Computed values

Task: estimate the DD-PBE0 on HSE06 geometries result for the complex formed by a scandium substitutional on silicon and an aluminum substitutional on silicon in 4H-CSi (4H polytype, charge -1, spin 1/2, on the hexagonal site of Si and the quasi-cubic site of Si, about Cs symmetry, nucleus: Si with 4 C at 1.87 to 1.89 Å, 4.5 Å from the atom with the most spin, mean of 2 alike) (remark: the isotropic part lacks core polarization).
Answer: isotropic ²⁹Si hyperfine coupling a -6.62 MHz and axial ²⁹Si hyperfine coupling b (A∥ = a + 2b) -2.10 MHz

Q: What does HSE06 give for the complex formed by an interstitial lithium atom and a silicon vacancy in c-Si (charge +1, spin 1, about C3v symmetry, nucleus: Si with 3 Si at 2.35 to 2.36 Å, 3.93 Å from the atom with the most spin) (remark: rough, as it's sensitive to the k-mesh; the isotropic part lacks core polarization)?
A: The isotropic ²⁹Si hyperfine coupling a is 19.8 MHz and the axial ²⁹Si hyperfine coupling b (A∥ = a + 2b) is 10.2 MHz.